crystal	space group	method	remark	result
BaNaAs	No. 216	vdW-DF-C09	doubtful	mh* (harmonic average over directions) 1.289 m0
Sr6Se3TeS2	No. 12	DFT-r2SCAN	-	mh* (harmonic average over directions) 0.502 m0
Ga2SSe2	Cm	TM	doubtful: the cell isn't fully relaxed	mh* (harmonic average over directions) 0.797 m0
SrLi2Br4	No. 12	r²SCAN+D3(BJ)-ATM	-	mh* (harmonic average over directions) 1.301 m0
ScRb3Cl6	No. 148	DFT-PBEsol	-	mh* (harmonic average over directions) 4.025 m0; polycrystalline shear modulus in the Voigt-Reuss-Hill approximation 4.77 GPa; E_Hill 12.98 GPa; single-crystal elastic constant C11 28.50 GPa; single-crystal elastic constant C12 15.21 GPa; single-crystal elastic constant C13 9.50 GPa
RhMgAgH6	No. 216	DFT-r2SCAN	-	mh* (harmonic average over directions) 0.877 m0
ZnCsAs	No. 187	DFT-r2SCAN	-	mh* (harmonic average over directions) 0.182 m0
CuLuO2	No. 194	DFT (LDA)	-	mh* (harmonic average over directions) 1.317 m0; polycrystalline shear modulus in the Voigt-Reuss-Hill approximation 37.26 GPa; E_Hill 103.1 GPa; single-crystal elastic constant C11 210.9 GPa; single-crystal elastic constant C12 77.22 GPa
TaZnLaCaO6	No. 8	DFT-r2SCAN	doubtful	mh* (harmonic average over directions) 0.729 m0
RbCs2TeF	P4/mmm	DFT-r2SCAN	-	mh* (harmonic average over directions) 0.649 m0
Sr3S2Se	No. 164	DFT-r2SCAN	-	mh* (harmonic average over directions) 0.585 m0; polycrystalline shear modulus in the Voigt-Reuss-Hill approximation 33.25 GPa; E_Hill 81.55 GPa; single-crystal elastic constant C11 91.46 GPa; single-crystal elastic constant C12 25.13 GPa
ordered Sc0.25In0.5Al0.25N	No. 25	DFT-PBEsol	-	mh* (harmonic average over directions) 0.520 m0
H2InI2Br3	P1	r²SCAN+D4	doubtful	mh* (harmonic average over directions) 1.370 m0
Zn4KP2As	No. 123	PBEsol+SOC	doubtful: the gap is so narrow that the bands may be inverted	mh* (harmonic average over directions) 0.475 m0
CsK3H4O4	P1	r²SCAN+D3(BJ)	doubtful	mh* (harmonic average over directions) 2.896 m0
ordered Cs0.5K0.5BiO2	No. 5	DFT (LDA)	-	mh* (harmonic average over directions) 1.533 m0